When the reaction HfBr3* → HfBr2* + Br* on Si-terminated HfSi(210) (axes b < c < a) is calculated with rev-vdW-DF2 (remark: this method puts whole depositions too far uphill), the reaction energy with each species adsorbed separately is 0.52 eV.
We ran r²SCAN+rVV10//rev-vdW-DF2 on the reaction Ni(Me-amd)* → Ni* + Me-amd* on Al-terminated NiAl(100) (Me-amd: N,N'-dimethylacetamidinate) (remark: this method puts whole depositions too far uphill) and found that its reaction energy with each species adsorbed separately is -0.07 eV.
We ran optB88-vdW//rev-vdW-DF2 on the reaction Ni(Cp)* → Ni* + (Cp)* on Ni/Si-terminated NiSi(010) (axes b < a < c) (remark: this method puts whole depositions too far uphill) and found that its reaction energy with each species adsorbed separately is -0.26 eV.
We ran RPBE//rev-vdW-DF2 on the reaction Al(N(CH₃)₂)2* + CuI* → Al(N(CH₃)₂)2I* + Cu* on Al/Cu-terminated θ-CuAl₂(101) (remark: this method puts whole depositions too far uphill) and found that its reaction energy with each species adsorbed separately is -0.29 eV.
We ran r²SCAN+rVV10//rev-vdW-DF2 on the decomposition Ti(CH₂)Cl₃* → TiCl₃* + CH₂* on Si/Ti-terminated C54-structured TiSi₂(131) (axes a < b < c) (remark: this method puts whole depositions too far uphill) and found that its reaction energy with each species adsorbed separately is -0.63 eV.
When the reaction SiBr3I* → SiBr2I* + Br* on Mo/Si-terminated tetragonal MoSi2(110) is calculated with RPBE//rev-vdW-DF2 (remark: not checked against measurements), the reaction energy with each species adsorbed separately is -0.71 eV.
We ran RPBE//rev-vdW-DF2 on O₂* splitting into 2 O* on Ir(211) precovered with 1.6 hfac per nm² (1.82 nm² cell, hfac: hexafluoroacetylacetonate) (remark: not checked against measurements) and found that its reaction energy with each species adsorbed separately is -2.07 eV.
We ran RPBE//r²SCAN+rVV10 on the reaction N-H* + N-Ti(NMe2)3* → (N)2Ti(NMe2)2* + HNMe2 (later ligand exchange; following N-H* + Ti(NMe2)4 → N-Ti(NMe2)3* + HNMe2; the grafted Ti is bonded to one NH of the surface) on (0001)-oriented beta-Si₃N₄ with surface concentrations of 6.0 NH₂/nm2 and 6.0 NH/nm2 (1.50 nm² surface cell) (remark: not checked against measurements) and found that its ΔE_rxn to the separated products at the best site found is -0.16 eV.